Within r2SCAN+D3(BJ)-ATM, TiIrCu (Cmcm) is found to have a volume of 14.3 Å³ per atom.
Ag₄SnSb (silver tin antimonide) (P4/mmm) (ε_biax = +0.5% in the (110) plane) was studied in r2SCAN, where its volume equals 20.4 Å³ per atom.
La₃SnP₄ (lanthanum tin phosphide) (Pm3̄m) was studied in PET-OMAD-S (machine-learned potential) (remark: doubtful: the cell and its end members may not have kept one structure), where its energy of mixing from SnP and LaP in the Fm-3m structure equals 40.46 meV/atom.
Within r2SCAN, Mg₂LaAs₂ (magnesium lanthanum arsenide) (P3̄m1) (remark: without LO-TO splitting) is found to have a highest zone-center phonon frequency of 276 cm⁻¹.
intermetallic MgPd₂Ag (P4/mmm) was studied in r2SCAN, where its density equals 9.068 g/cm³, its mean distance to the nearest neighbour equals 2.712 Å, its lattice constant a equals 3.098 Å, its lattice constant c equals 6.582 Å and its mean distance from the Ag site to its 12 nearest neighbours equals 2.900 Å.
Within SCAN, BaMgC4 (Cmmm) is found to have a formation energy of 0.21 eV per atom.
Ni6GeSi2 (P-6) was studied in AM05, where its volume equals 10.9 Å³ per atom.
Within BEEF-vdW, ZrIr2Pd (P4/mmm) is found to have a volume of 16.1 Å³ per atom.
Ca2FeH6 (Fm-3m) was studied in r2SCAN, where its mean electron effective mass equals 1.08 electron masses.
half-Heusler TaRhSn was studied in PBEsol (remark: without LO-TO splitting), where its highest zone-center phonon frequency equals 225 cm⁻¹.
ordered W₀.₅Mo₀.₅Rh (P4/mmm) was studied in HSE03, where its computed band gap equals 0.00 eV.
In (indium) (I4/mmm) (uniaxial strain ∥ [110]: +1.6%) was studied in HISS, where its density of states within about 0.2 eV of the Fermi level equals 0.357 states/eV per atom and its mean Fermi velocity equals 18.73 10⁵ m/s.
Within LDA, CsKRbLaI₆ (R3) is found to have a volume of 47.9 Å³ per atom.
Within GLLB-SC, ZnO (zinc oxide) (I4cm) (ε_biax = -3% in the (110) plane) is found to have a computed smallest direct gap of 2.745 eV. When unstrained ZnO (adamantine, P63mc) is measured, the band gap is 3.3 eV (300 K).
Within PBEsol, TaAl3 (Pm-3m) is found to have a density of states within about 0.2 eV of the Fermi level of 0.535 states/eV per atom and a mean Fermi velocity of 6.005 10⁵ m/s.
intermetallic Ni₂AuAl (P4/mmm) was studied in OFR2, where its volume equals 12.6 Å³ per atom.